## an O vacancy with added NH near the interface of amorphous HfO2 on amorphous In2O3, 5.4 Å into the amorphous HfO2 from interface 1
HISS results
remark: one site in one model; the passivant doesn't stay bonded at the defect; a nearby site is lower; a lower state of another sort isn't counted; includes a wider rearrangement of the stack; the same calculation in HSE06 missed its lab check
(+4/+2) charge transition level above the VBM of amorphous In<sub>2</sub>O<sub>3</sub>: 1.86 eV
(+2/0) charge transition level above the VBM of amorphous In<sub>2</sub>O<sub>3</sub>: 2.01 eV